Calculated properties

Al1 N1 Zr2 [P6₃/mmc] by PET-OMAD-S (machine-learned potential) -> formation energy -1.22 eV/atom
nickel monoaluminide [P2₁3] by PET-OMat-S (machine-learned potential) -> formation energy -0.64 eV/atom; vs experimental value: NiAl (Pm-3m): formation enthalpy = -117.6 kJ/mol (298 K, solid alloy from solid Ni and Al)
Bi1 Ga1 O3 [R3c] by DFT-PBE -> formation energy -1.49 eV/atom
ordered GaSb₀.₅As₀.₅ [P4mm], freestanding sheet, 1-layer-thick film by DFT (LDA) (remark: doubtful: it includes the strain energy of another functional's geometry) -> formation energy 0.13 eV/atom